With r2SCAN, we obtain for BaSn2Ge2 in I4/mmm, No. 139 a theoretical energy gap of 0.00 eV.